{"compound": "clean (110) surface of InP", "system": "reaction As(CH3)3(g) → As(CH3)2* + CH3* (dissociative adsorption; As(CH3)2 goes to the P atom and CH3 to the In atom) at two bonded surface atoms (bare In and bare P), 1.47 nm² surface cell", "method": "transition-state theory on rev-vdW-DF2//r2SCAN+rVV10", "remark": "r2SCAN+rVV10 missed its lab check on barriers; a higher saddle may lie on the way; a lower path may exist", "log10 of the number of barrier crossings per second per free site from the gas at 1 Torr and 400 °C": -9.0, "log10 of the number of barrier crossings per second per free site from the gas at 1 Torr and 550 °C": -7.0, "log10 of the number of barrier crossings per second per free site from the gas at 1 Torr and 700 °C": -5.6, "log_10 k(400 °C) for barrier crossing by the adsorbed reactant (k in s⁻¹)": -4.2, "log_10 k(550 °C) for barrier crossing by the adsorbed reactant (k in s⁻¹)": -1.0, "log_10 k(700 °C) for barrier crossing by the adsorbed reactant (k in s⁻¹)": 1.2}
{"compound": "GeCl4 + GeH3 → GeCl3 + GeH3Cl (abstraction, gas phase)", "method": "transition-state theory with Eckart tunneling on ωB97M-V//ωB97X-D3(BJ)", "log10 of the fraction of collisions leading to reaction at 100 °C (high-pressure limit)": -8.1, "log10 of the fraction of collisions leading to reaction at 200 °C (high-pressure limit)": -7.0, "log10 of the fraction of collisions leading to reaction at 300 °C (high-pressure limit)": -6.4, "log10 of the fraction of collisions leading to reaction at 400 °C (high-pressure limit)": -5.9}
{"compound": "wurtzite GaN", "space_group": "P63mc", "system": "Mn on Ga's site next to interstitial N, charge -1, spin 2, about Cs symmetry, nucleus: Ga with 4 N at 1.89 to 1.96 Å, 3.21 Å from the atom with the most spin, mean of 2 alike", "method": "HSE06 hybrid DFT", "remark": "the isotropic part lacks core polarization", "smallest-magnitude principal value of the ⁶⁹Ga hyperfine tensor [MHz]": 7.65, "middle principal value of A(⁶⁹Ga) by magnitude [MHz]": 8.51, "⁶⁹Ga principal hyperfine coupling constant (largest in magnitude) [MHz]": 9.55}
{"compound": "gas-phase protolysis Pt(MeCp)(CH3)3 + (CH3)3CNH2 → Pt((CH3)3CNH)(MeCp)(CH3)2 + CH4", "method": "PBE0-D3(BJ)//ωB97X-D3(BJ)", "remark": "the same calculation in ωB97M-V missed its lab check on transition metals' reaction enthalpies", "Δ_rH(298 K) [kJ mol⁻¹]": 29.0}
{"compound": "Si(100)-(2×1), with one H on each dimer atom", "system": "band of the C-C stretch of CH bonded to two C (mixed with the bend of CH bonded to two C; the 3rd highest in wavenumber of 3 such; one mode per cell) at the reacting site after the step Si-H* + CoCp2 → Si-C5H5* + CoH(C5H5), 1.2 nm² cell", "method": "r2SCAN+rVV10", "remark": "the product may have lower forms", "d_avg of the bonds involved in the stretching mode [Å]": 1.451, "Cartesian force constant of the bonded pair projected onto the bond axis [eV/Å²]": 23.1, "participation of the named motion in the band [%]": 54}
{"compound": "clean hexagonal La2O3(0001)", "system": "O atom (bonded to Mo, and to La of the surface; one of 2 alike) of intact adsorbed MoO2Cl2, θ = 0.83 nm⁻²", "method": "PBEsol ΔSCF on r2SCAN+rVV10 geometries", "remark": "its lab check passed, but had no case like this; the substrate's O line converged slowly; a little less sure, as it converged slowly", "oxygen 1s core-electron binding energy shift (ΔCEBE) from the same level in the substrate [eV]": 2.07}
{"compound": "bare amorphous Al2O3", "system": "etch step CF3I(g) → CF3 (on 1 O) + I (on 1 Al), with the surface's O-Al and O-Al formed, and O-Al parted (CF3I breaking its C-I bond), 1.11 nm² cell", "method": "rev-vdW-DF2//r2SCAN+rVV10", "remark": "not checked against measurements; one patch of a glass that a learned potential made", "pre-reaction adsorption energy (negative = favorable) [eV]": -0.51, "energy change on forming the product from the separated reactants [eV]": -1.61}
{"compound": "wurtzite AlN alloyed with Ca and Ti at 8.33% and 8.33% of the cation sites, respectively", "system": "(0001) film with ε_xx = ε_yy = -3% in the film plane, one Al40Ca4Ti4N48 SQS supercell, all dipoles reversed together via the layered hexagonal structure", "method": "r2SCAN meta-GGA", "remark": "the same calculation in r2SCAN+rVV10 missed its lab check; real films switch at far lower fields", "theoretical intrinsic coercivity from the steepest slope of the polarization-reversal path, forward [MV/cm]": 48.2, "intrinsic coercive field from max. dE/dP along the path, backward switching [MV/cm]": 45.4}
{"compound": "(0001) face of wurtzite-structure ZnO after hydroxylation, carrying 5.6 OH bridges per nm²", "system": "F atom (bonded to Zn of the surface; accepting 2 H bonds from O) of reacted NF3 (split into NO (with O from the slab, on O) and 3 × F (on Zn)), θ = 0.92 nm⁻²", "method": "r2SCAN ΔSCF on r2SCAN+rVV10 geometries", "remark": "its lab check passed, but had no case like this; the slab has an unscreened polarization field; the slab's own field lowers the top's lines by roughly 0.2 eV against the substrate's; other products may be lower", "F 1s core-level binding energy (CLBE, from the surface's pre-adsorption vacuum level, aligned to one measured peak) [eV]": 687.65}
{"compound": "Al7BN8", "space_group": "No. 8", "system": "Bi dopant on a B site (Bi_B), chemically ordered alloy", "method": "r2SCAN with HSE06 band edges", "remark": "such peaks were too low in GaN", "emission peak energy for radiative electron capture in charge state +1 [eV]": 2.43}
{"compound": "GeS2 with an amorphous structure", "system": "reaction Ge-S + H2S → Ge-SH + H-S of one molecule with one Ge-S bond, post-reaction structure for a 2.26 Å scissile bond chosen as representative, where the attacked germanium had 4 S ligands and the leaving sulfur bound 2 Ge at 82° to the bond", "method": "r2SCAN+rVV10", "remark": "a learned potential made the glass", "Bader atomic charge Q of the attacked germanium centre [e]": 1.40, "Bader charge q(S) of the leaving atom [e]": -0.28, "QTAIM charge of the molecule's S atom [e]": -0.36, "QTAIM charge of the transferred H atom [e]": -0.02}
{"compound": "4H-SiC", "space_group": "No. 186", "system": "vanadium dopant on a Si site next to an As dopant on a Si site, at the h site of Si and the k site of Si, spin moment 1 μB in charge state +1 and 2 μB in charge state 0", "method": "DD-r2SCAN", "(+/0) defect level above the top of the valence band [eV]": 1.61, "(+/0) defect level below the bottom of the conduction band [eV]": 1.90}
{"compound": "bare θ-TaN(0001), ending in Ta", "system": "surface Ta atom (bonded to 3 N, and to 2 O and C of the adsorbate; 0.1 Å above the adsorbate-free surface's top heavy atom) beside reacted HCOOH (split into CH2O (on Ta) and O (on Ta)), θ = 1.12 nm⁻²", "method": "r2SCAN ΔSCF on r2SCAN+rVV10 geometries", "remark": "its lab check passed, but had no case like this; the surface is metastable, as it has a lower form; its calibration, in a metal, may not carry over; other products may be lower", "Ta 4f7/2 core-level binding energy relative to E_F (calibrated against one experimental peak) [eV]": 23.29}
{"compound": "shorted FeCAP made of (001)-oriented Pca21 Hf0.5Zr0.5O2 and W(110) electrodes", "system": "8 cation planes thick, ordered alloy, bcc W strained to fit the film, abrupt single-domain model, polarization counted from cubic fluorite, with Ta in place of all the outermost cations and 1/2 O added for each outermost cation at its top interface", "method": "TASK on r2SCAN+rVV10 geometries", "remark": "not checked against measurements; such voltages were far off in lab checks, mostly with the wrong sign", "built-in potential V_bi (n-type Schottky barrier at the top electrode minus that at the bottom, at D = 0) [V]": -0.09}
{"compound": "non-crystalline In-Ga oxide of metal composition In:Ga = 2:1", "system": "In atom (bonded to 5 O; to 6 O without the defect; 2.17 Å from the defect) at an O vacancy (charge +2; the missing O was bonded to 3 In; nearest metals In at 2.2 Å, In at 2.3 Å, In at 2.5 Å, In at 3.4 Å and In at 3.4 Å)", "method": "r2SCAN meta-GGA", "remark": "not checked against measurements; a learned potential made the glass; without the cell's charged background, about 0.2 eV higher per unit of positive charge; with the core hole its sign may differ", "initial-state contribution to the In 1s binding energy shift from the average over In atoms in the defect-free film [eV]": 0.30, "ΔE_B(In 1s, initial state) with respect to the same site in the defect-free cell [eV]": 0.65}
{"compound": "outward diffusion of F at the Al-terminated RuAl(100) surface", "system": "the most weakly bound atom of an adsorbed layer of 9.8 F atoms/nm² (7 per cell), with the others left on the surface, from its most stable site up to 2.15 Å deep to that on the surface", "method": "r2SCAN+rVV10 on rescaled rev-vdW-DF2 geometries", "remark": "not checked against measurements; the saddle leads to a state with another adatom moved; not the effective barrier, as the route passes a lower minimum that would trap the atom", "energy of the saddle point relative to the starting site, without zero-point energy [eV]": 0.07}
{"compound": "polar tetragonal (P4mm) PbZr0.5Ti0.5O3(001) slab between the (001) faces of two short-circuited platinum electrodes", "system": "16 cation planes thick, ending in (Zr,Ti)O2 below and PbO above, ordered alloy, fcc Pt strained to fit the film, abrupt single-domain model", "method": "PBEsol with a finer k-mesh on r2SCAN+rVV10 geometries", "remark": "not checked against measurements", "energy asymmetry between the polar states, E(P_up) − E(P_down) [J/m²]": -0.68}
{"compound": "N on O's site near the interface of amorphous SiO2 on amorphous InGaZnO4", "system": "1.3 Å into the amorphous InGaZnO4 from interface 1, at a site bonded to 1 Ga + 2 In", "method": "HSE06 hybrid DFT", "remark": "one site in one model", "net spin magnetic moment in charge state +3 [Bohr magnetons]": 2, "length of the shortest bond formed by the N atom, with O, charge state +3 [Å]": 1.283, "IAO charge of the N atom, charge state +3 [e]": 0.00, "maximum on-site spin moment from Hirshfeld partitioning, on N, charge state +3 [Bohr magnetons]": 1.38}
{"compound": "MoO2I2(ads) → MoOI2(ads) + O(ads) on Mo(110) at an I precoverage of 5.3 nm⁻²", "system": "1.12 nm² surface supercell", "method": "harmonic transition-state theory on r2SCAN+rVV10//rev-vdW-DF2", "remark": "the same calculation in rev-vdW-DF2 missed its lab check on clean surfaces' barriers; the barrier may be too high, as the path starts above the reactants' lowest state; the layer rearranges into a higher form than its reference, and a lower one may exist; may be too fast, as any rise to the separated fragments isn't counted", "base-10 logarithm of the reaction probability per incident gas molecule at 300 °C, if not blocked by the layer": 0.0}
{"compound": "GaAs", "space_group": "No. 216", "system": "substitutional Te on the As site at the Ga-core undissociated 60° dislocation, Burgers vector 1/2⟨110⟩, line along ⟨110⟩, glide plane (111), core structure: glide set, with a 5/7 ring and a single period, one defect per 16.0 Å of line", "method": "r2SCAN meta-GGA", "d_NN(Te), bulk, q = +1 [Å]": 2.68, "Löwdin partial charge of Te in the bulk for the +1 charge state [e]": 0.30}
{"compound": "a-InGaZnO (In:Ga:Zn = 2:1:2)", "system": "O atom (neighbours Ga at 1.86 Å (which has 5 O), In at 2.13 Å (5 O), In at 2.17 Å (6 O)), defect-free, melt-quenched sample 5, broadened by 1 eV, energy scale aligned to the experimental peak of ZnO", "method": "r2SCAN with half a core hole", "remark": "not checked against measurements; a learned potential made the glass", "X-ray absorption cross-section σ at O K-edge peak 1 of 3 [Mb]": 0.96, "maximum cross-section σ_max of O K-edge absorption peak 2 of 3 [Mb]": 0.90, "oxygen K-edge X-ray absorption cross section at peak 3 of 3 [Mb]": 0.84}
{"compound": "Ru(10-10) surface carrying 26.2 adsorbed hydrogen atoms per nm², with no termination before adsorption", "system": "reaction 1/2 H2(g) → H(surface), surface unit cell of 0.92 nm²", "method": "r2SCAN+rVV10", "remark": "this method missed its lab check; r2SCAN+rVV10's magnetism here may be an artefact", "cumulative average reaction energy up to this coverage, starting from zero [eV]": -0.38, "incremental reaction energy, averaged from 17.4 per nm² up to this coverage [eV]": 0.00}
{"compound": "non-crystalline Ga-Zn oxide of metal composition Ga:Zn = 1:5", "system": "O atom (bonded to 2 Ga and 1 Zn at 1.86 to 2.06 Å), quenched structure 4, no defects", "method": "HSE06 on r2SCAN geometries", "remark": "such values missed their lab check; a learned potential made the glass", "NQCC C_Q for ¹⁷O [MHz]": 4.65}
{"compound": "silylation Ta((CH3)3CN)(N(CH3)2)3 + SiHCl3 → Ta((CH3)3CN)(N(CH3)2)2(SiCl3) + HN(CH3)2 in the gas phase", "method": "ωB97M-V//ωB97X-D3(BJ)", "remark": "not checked against measurements; one step's saddle wasn't found in DFT", "singlet TS enthalpy at 298 K with respect to the isolated reactants (step 1 of 2) [kJ mol⁻¹]": 58.0}
{"compound": "aqueous Hf(OH)3-OHf(OH)3 + F⁻ reaction (Hf–O cleavage, HfO2 cluster model)", "system": "extra explicit waters: 3, etchant: 1 M, path: new group binds to the metal first", "method": "r2SCAN-D4/SMD//B3LYP-D4", "remark": "this method missed its lab check; includes the metal's uptake of water; the metal may hold too few waters; forms with a further bridge, which can be much lower, were left out", "free energy of the pre-reaction complex with respect to the isolated reactants at 25 °C [kJ mol⁻¹]": -63.8, "G(TS1) − G(separated reactants) for Hf–F formation at 25 °C [kJ mol⁻¹]": -56.5, "G(intermediate) − G(separated reactants) at 25 °C (bond intact, new non-aqua ligand on the metal) [kJ mol⁻¹]": -127.2, "relative free energy of TS2 at 25 °C (Hf-O cleavage, separated reactants taken as zero) [kJ mol⁻¹]": -73.5, "ΔG of the product complex vs. separated reactants (25 °C) [kJ mol⁻¹]": -80.1}
{"compound": "aqueous hydrolysis intermediate for Ga-P bond scission in the GaP model cluster Ga(OH)2(H2O)-PH2 by H2O", "system": "2 further explicit waters, in pure water, hydrolysis; at this point: with the bond whole and no new group other than water on the metal", "method": "B3LYP-D4/C-PCM", "Ga–P_LG distance (LG: leaving group) [Å]": 2.837}
{"compound": "the gas-phase dissociative electron attachment e⁻ + Co(CO)(NO)(thf) → Co(CO)(thf)⁻ (as loosely held pieces) + NO", "system": "thf: tetrahydrofuran", "method": "r2SCAN-D4//ωB97X-D3(BJ)", "remark": "not checked against measurements; the double hybrid and the other functionals disagree", "thermodynamic threshold (T = 0 K) [eV]": 2.51}
{"compound": "Ga vacancy (V_Ga) near the heterojunction of pseudomorphic Al0.25Ga0.75N with GaN(0001)", "system": "1.0 Å into the GaN from interface 1 (Ga-face (0001) GaN against Al0.25Ga0.75N), site bonded to 4 N", "method": "HISS", "remark": "one site in one model; a broken-symmetry spin state; the same calculation in HSE06 missed its lab check", "effective correlation energy U_eff at charge state 0 [eV]": 0.40}
{"compound": "zinc-blende GaP", "system": "H–vacancy defect pair (H_i–Vac_P), charge 0, C2v symmetry, atom: the defect's H, with 2 Ga as neighbours", "method": "r2SCAN meta-GGA", "remark": "the cell may be too small; may depend on the cell's size and k-points", "largest principal self-force constant with all other atoms frozen [eV/Å²]": 2.48, "on-site force constant along the intermediate principal axis (all other atoms fixed) [eV/Å²]": 2.18, "on-site IFC (softest axis, other atoms fixed) [eV/Å²]": 1.85, "harmonic ZPE(H) − ZPE(D) [meV]": 41}
{"compound": "unbroken Al-O bond near the Al2O3-on-4H-SiC(0001) interface", "system": "1.3 Å into the amorphous Al2O3 from interface 1, the Si face, (0001), of 4H-SiC against Al2O3, total charge 0, reaction: Al-O + H2 → Al-H + H-O", "method": "RPBE", "remark": "one path at one site in one model; the bonds that change differ from those named; not checked against measurements", "energy barrier from the initial state to the transition state [eV]": 1.14, "reverse reaction barrier [eV]": 0.30, "reaction energy (negative = exothermic) [eV]": 0.84}
{"compound": "bare RuO2(110)", "system": "ordered monolayer of the phosphonic acid C4H11O3P (R-PO(OH)2 → RPO3H* + H*, R = butyl, H* on a surface anion)", "method": "BEEF-vdW on rev-vdW-DF2 geometries", "remark": "not checked against measurements; r2SCAN+rVV10's magnetism here may be an artefact; a small difference, which magnifies errors; at one density or more, not every molecule is bonded to the surface; at one density or more, a proton has passed between the heads, so the equation gives their average form; at one density or more, without spin, though the layer may be magnetic", "ΔE_rxn per additional molecule for a coverage change from 3.40 to 5.10 nm⁻² (exothermic if negative) [eV]": -0.8}
{"compound": "TiSi2", "space_group": "No. 63", "system": "Al impurity, chemical potentials bounded by the elemental phases or spontaneous vacancy formation, competing compounds not considered", "method": "RPBE on r2SCAN geometries", "remark": "not checked against measurements", "equilibrium activation energy for diffusion by the interstitial mechanism, relative to its most stable site (Ti-rich limit) [eV]": 5.79, "equilibrium activation energy for diffusion by the interstitial mechanism, relative to its most stable site (Si-rich limit) [eV]": 5.10}